DFT results

When a (001)-oriented CoNiAl₂ surface (space group P2₁, #4) (13.7 Å thick film) is calculated with DFT (r2SCAN) (remark: doubtful: it includes the strain energy of another functional's geometry), the surface energy is 2.71 J/m2.

When a (110)-oriented CdO surface (space group F4̄3m, #216) (14.6 Å thick film) is calculated with DFT (PBE), the surface energy is 0.69 J/m2. In the lab, CdO (Fm-3m) shows a mean surface energy of 0.5 J/m² (rough surface enthalpy from heat of dissolution of powder, heat of solution calorimetry).

When a (100)-oriented BaSrZr₂O₆ surface (space group I4̄2m, #121) (5.9 Å thick film) is calculated with rigid-ion Morse (force field), the surface energy is 1.78 J/m2.

When a (100)-oriented anatase-type ZrO₂ surface (space group I4₁/amd, #141) (10.1 Å thick film) is calculated with DFT (PBE), the surface energy is 0.92 J/m2. When ZrO2 (monoclinic, P21/c) is measured, the mean surface energy is 1.9 J/m² (surface enthalpy, derived from calorimetric data).